Calculated properties

rhombohedral Li2HfO6H6 (space group No. 148) / r²SCAN+rVV10 / volume: 8 Å^3/atom
CsLiYBr5 (space group C2/c) / r²SCAN+rVV10 / dNN(Li–Br): 2.51 Å / dNN(Y–Br): 2.77 Å / dNN(Cs–Br): 3.50 Å